| crystal | symmetry | case | functional | cleaving energy [J/m²] |
|---|---|---|---|---|
| digallium pentatelluride | C2/m | sheet, 2 layers | HSE06+D3 | 0.22 |